Computed values

According to DFT (r2SCAN), WC (space group P-6m2) (WC-type structure, in compression along [10-10], other stresses relaxed) has a true compressive stress (at 12% compressive strain) of 90.9 GPa and a true compressive stress (at 14% compressive strain) of 104.8 GPa. At the DFT (PBEsol) level, tetragonal niobium trialuminide (NbAl3) (space group I4/mmm) (D0_22, uniaxial-stress compression along [001], lateral stresses relaxed to zero) shows a true compressive stress (at 12% compressive strain) of 33.1 GPa, a true compressive stress (at 14% compressive strain) of 34.1 GPa, a true compressive stress (at 15% compressive strain) of 33.7 GPa and a true compressive stress (at 16% compressive strain) of 32.8 GPa. At the DFT (PBEsol) level, monoclinic gallia (Ga2O3) (space group C2/m) (isostructural with β-Ga2O3, b < c < a setting, β = 104°, [001] compressive loading, remaining stresses relaxed to zero) (remark: past the first instability in r2SCAN) shows a true compressive stress (at 12% compressive strain) of 29.0 GPa, a true compressive stress (at 14% compressive strain) of 35.4 GPa, a true compressive stress (at 16% compressive strain) of 42.7 GPa, a true compressive stress (at 18% compressive strain) of 51.1 GPa, a true compressive stress (at 20% compressive strain) of 61.0 GPa and a true compressive stress (at 22% compressive strain) of 72.2 GPa. According to DFT (r2SCAN), cubic cadmium(II) telluride (CdTe) (space group F-43m) ([100] compression with full transverse and shear relaxation) has a true compressive stress (at 12% compressive strain) of 1.91 GPa, a true compressive stress (at 14% compressive strain) of 2.06 GPa, a true compressive stress (at 16% compressive strain) of 2.19 GPa, a true compressive stress (at 18% compressive strain) of 2.30 GPa, a true compressive stress (at 20% compressive strain) of 2.41 GPa and a true compressive stress (at 22% compressive strain) of 2.52 GPa. According to RPBE, cubic indium(III) arsenide (InAs) (space group F-43m) ([111] compression with full transverse and shear relaxation) has a true compressive stress (at 0.8% compressive strain) of 0.61 GPa, a true compressive stress (at 2% compressive strain) of 1.57 GPa, a true compressive stress (at 4% compressive strain) of 3.15 GPa, a true compressive stress (at 6% compressive strain) of 4.68 GPa, a true compressive stress (at 8% compressive strain) of 6.16 GPa and a true compressive stress (at 10% compressive strain) of 7.49 GPa.